First-principles data

r²SCAN gives F$_{7}$Rb$_{3}$Zr in No. 42 a formation energy of -3.5 eV/atom.

Experiment gives P (red, triclinic) a formation enthalpy of -0.182 eV/atom (298 K). optB86b-vdW gives P in No. 166 a formation energy of 0.1 eV/atom.

In experiments on MoO3 (MoO3 type, Pnma), the formation enthalpy is -745.6 kJ/mol (298 K). r²SCAN+U gives MoO$_{3}$ in No. 130 a formation energy of -1.9 eV/atom.

r²SCAN gives Li2ScTl in Fm-3m a formation energy of -0.3 eV/atom.

GGA-PBE predicts that Fe2O in Pn-3m has a formation energy of -0.4 eV/atom.

r²SCAN predicts that F$_{8}$HfPb$_{2}$ in No. 62 has a formation energy of -3.3 eV/atom.

GGA-PBE gives NbO$_{4}$Y in No. 141 a formation energy of -3.1 eV/atom.

r²SCAN+rVV10 gives GaBr in Pnma a formation energy of -0.5 eV/atom.

r²SCAN predicts that EuYCo2O6 in Pmc21 has a formation energy of -2.4 eV/atom.

r²SCAN gives Pd$_{6}$SbSn$_{2}$ in No. 189 a formation energy of -0.5 eV/atom.

r²SCAN+rVV10 predicts that Cl$_{3}$P$_{2}$SbSe$_{3}$ in No. 157 has a formation energy of -0.5 eV/atom.

r²SCAN+rVV10 predicts that BaNbO2N in P4mm has a formation energy of -2.6 eV/atom.

r²SCAN predicts that NbNiSn in No. 216 has a formation energy of -0.2 eV/atom.

r²SCAN gives GaHgIn$_{2}$Na$_{4}$ in No. 115 a formation energy of -0.2 eV/atom.

r²SCAN predicts that BaFePdAs2 in I4/mmm has a formation energy of -0.7 eV/atom.

HSE06 gives F$_{5}$FeKRb$_{2}$ in No. 25 a formation energy of -2.7 eV/atom.

HSE06 gives F$_{6}$HLu$_{2}$Na in No. 12 a formation energy of -3.5 eV/atom.

r²SCAN predicts that Ba2LaPaO6 in Fm-3m has a formation energy of -3.5 eV/atom.

r²SCAN+U gives BaNiO2 in P212121 a formation energy of -1.9 eV/atom.

vdW-DF-cx predicts that As$_{2}$S$_{3}$Se$_{2}$Ti in No. 5 has a formation energy of -0.5 eV/atom.

r²SCAN+U gives F$_{5}$K$_{3}$V in No. 193 a formation energy of -2.9 eV/atom.

GGA-PBE gives C$_{2}$MoW in No. 187 a formation energy of -0.1 eV/atom.

r²SCAN predicts that CoLi$_{4}$Na$_{2}$O$_{4}$ in No. 137 has a formation energy of -1.5 eV/atom.

r²SCAN+U predicts that TlCrF4 in P4/mbm has a formation energy of -2.7 eV/atom.

r²SCAN predicts that Cs$_{2}$Cu$_{3}$F$_{12}$Na in No. 5 has a formation energy of -2.2 eV/atom.

r²SCAN gives AgSe$_{2}$Y in No. 166 a formation energy of -1.4 eV/atom.

r²SCAN+rVV10 gives Mn2PtAl2 in Cmmm a formation energy of -0.6 eV/atom.

HSE06 gives Li$_{2}$LuTe$_{4}$Y in No. 166 a formation energy of -1.5 eV/atom.

r²SCAN+U predicts that NaOsMoO6 in P3 has a formation energy of -1.6 eV/atom.

GGA-PBE predicts that Al$_{3}$C$_{4}$HfTa in No. 187 has a formation energy of -0.4 eV/atom.

r²SCAN+U gives Cs$_{2}$O$_{6}$PaU in No. 225 a formation energy of -3.2 eV/atom.

r²SCAN+rVV10 gives S$_{2}$Sb$_{2}$Se in No. 4 a formation energy of -0.3 eV/atom.